DFT results

F1 Nb1 O4 Zr1 in P222_1, substitutional chlorine impurity at the oxygen site (next to 1 Nb), 1 in 16 | DFT-LDA (remark: doubtful) | total magnetic moment per cell 0.178 Bohr magnetons | max. atomic spin moment ms 0.058 Bohr magnetons
La438 in Fmmm, substitutional phosphorus impurity at the oxygen site (site 1 of 3), 1 in 16 | r2SCAN meta-GGA (remark: doubtful: the cells may be in different spin or electronic states, so their differences needn't come from the stated change) | total magnetic moment per cell 4.823 Bohr magnetons
beta-aluminum titanate in Cmcm, substitutional nickel impurity at the aluminum site, 1 in 12 | DFT (PBEsol) | total magnetic moment per cell 1 Bohr magnetons | max. atomic spin moment ms 0.726 Bohr magnetons
magnesium molybdenum nitride Mg3MoN4 in Pmn2_1, substitutional silver impurity at the magnesium site (site 1 of 2), 1 in 12 | optB88-vdW | total magnetic moment per cell 1 Bohr magnetons | max. atomic spin moment ms 0.220 Bohr magnetons
Ge1 N3 Y1 Zn1 in Cc, neutral vacant nitrogen site (next to 1 Ge, 2 Y and 1 Zn), 36-atom cell | SCAN+rVV10 | total magnetic moment per cell 1 Bohr magnetons | max. atomic spin moment ms 0.108 Bohr magnetons
cubic perovskite strontium metasilicate, substitutional hafnium impurity at the strontium site, 1 in 8 | r2SCAN meta-GGA (remark: doubtful) | total magnetic moment per cell 0.222 Bohr magnetons | max. atomic spin moment ms 0.019 Bohr magnetons
Ca-Au-Bi compound Ca8AuBi5 in I-4, neutral calcium-on-bismuth antisite defect (site 2 of 2), 28-atom cell | HSE12s | total magnetic moment per cell 1 Bohr magnetons | max. atomic spin moment ms 0.075 Bohr magnetons
Nowotny–Juza lithium zinc arsenide, neutral arsenic self-interstitial, 48-atom cell | rev-vdW-DF2 | total magnetic moment per cell 0.926 Bohr magnetons | max. atomic spin moment ms 0.140 Bohr magnetons
ZnMnAsO in P4/nmm, neutral O interstitial, 32-atom cell | r2SCAN meta-GGA (remark: doubtful) | total magnetic moment per cell 1.225 Bohr magnetons
potassium lithium chromium oxide KLiCrO4 in I-4, substitutional tantalum impurity at the chromium site, 1 in 4 | r2SCAN meta-GGA | total magnetic moment per cell 1 Bohr magnetons
As1 H4 Na1 O5 in P2_1/m, substitutional tin impurity at the arsenic site, 1 in 4 | r2SCAN meta-GGA | total magnetic moment per cell 1 Bohr magnetons | max. atomic spin moment ms 0.842 Bohr magnetons
zinc molybdenum oxide Zn3Mo2O9 in P2_1/m, substitutional titanium impurity at the molybdenum site (site 2 of 2), 1 in 4 | r2SCAN meta-GGA (remark: doubtful) | total magnetic moment per cell 2 Bohr magnetons
potassium germyl in Pmn2_1, neutral vacant hydrogen site (site 2 of 2), 40-atom cell | r2SCAN meta-GGA | total magnetic moment per cell 1 Bohr magnetons | max. atomic spin moment ms 0.325 Bohr magnetons
Ga3AlP2As2 in Amm2, neutral As interstitial, 32-atom cell | AK13 | total magnetic moment per cell 1 Bohr magnetons | max. atomic spin moment ms 0.233 Bohr magnetons
Al2 As7 In6 Sb1 in P3m1, substitutional germanium impurity at the arsenic site (site 4 of 7), 3.57% Ge | DFT (PBEsol) (remark: doubtful) | total magnetic moment per cell 0.133 Bohr magnetons | max. atomic spin moment ms 0.009 Bohr magnetons
wolframite-type zinc molybdate, substitutional tin impurity at the molybdenum site, 1 in 4 | TM | total magnetic moment per cell 2 Bohr magnetons | max. atomic spin moment ms 0.615 Bohr magnetons